First-principles data

compound & symmetry & functional & Ga 4p electron count per atom (filled states) & occupied Ga 4p band centre relative to E$_{F}$ [eV] \\
\hline
Co$_{3}$Ga$_{9}$Ho$_{2}$ & Cmcm & r2SCAN meta-GGA & 2.1 & -3.76 \\